Calculations on Zn6TiO8 (Fm-3m, no. 225) with rigid-ion Morse (force field) (remark: without LO-TO splitting) yield a highest phonon wavenumber at q = 0 (without LO–TO splitting) of 808 cm^-1. With HSE06 hybrid DFT, we obtain for TaV2C2 (Immm, no. 71) (on the lattice of ZrV2C2) a mean density of states in a window of roughly ±0.2 eV centred on E_F of 0.304 states/eV per atom. With PET-MAD-S 1.6 (machine-learned potential), we obtain for YNaPb2S4 (P2/m, no. 10) an atomic volume of 24.5 Å^3/atom. With DFT (PBEsol), we obtain for HfRu5Si4 (P4/mmm, no. 123) an atomic volume of 13.1 Å^3/atom. With PET-MAD-S 1.6 (machine-learned potential), we obtain for In2Te3 (P3m1, no. 156) (remark: doubtful: it includes the strain energy of another functional's geometry) an energy difference ΔE with respect to the F-43m phase of 215.0 meV per atom. With SG4, we obtain for Fr2ZnCdAs2 (P-6m2, no. 187) (+1.5% biaxial strain in the (0001) plane, other dimensions held) a total energy per atom referenced to zero strain of 4.038 meV per atom and an average in-plane stress (tensile positive) of 1.395 GPa. With DFT (PBEsol), we obtain for Cu3MnO4 (Cmmm) a mean density of states in a window of roughly ±0.4 eV centred on E_F of 0.656 states/eV per atom, a degree of spin polarisation around E_F of -23.71 % and a highest spin magnetic moment among all atomic sites of 2.375 μ_B. Calculations on Sc4ZrFe5 (P4/mmm, no. 123) (at 6 GPa) with HSE06 hybrid DFT (remark: doubtful) yield a mean density of states in a window of roughly ±0.2 eV centred on E_F of 0.577 states/eV per atom, a degree of spin polarisation around E_F of -0.75 % and a highest spin magnetic moment among all atomic sites of 3.197 μ_B.